At the HSE06 hybrid DFT level, BaSiF6(110) (space group Fm-3m) (12.1 Å thick film) shows an ionization potential (IP) of 9.07 eV.
At the r2SCAN meta-GGA level, Ti2ZrSiO8(010) (space group Cmmm) (9.7 Å thick film) shows an ionization potential (IP) of 6.99 eV.